| Formula | System | Functional | Remark | Energy of the heaped or upright form less the flat-lying form [eV] |
|---|---|---|---|---|
| 4-atom rhenium nucleus on the clean α-Al2O3(0001) surface | without surface reaction | r²SCAN+rVV10 | this method missed its lab check; the flat form isn't level | 0.38 |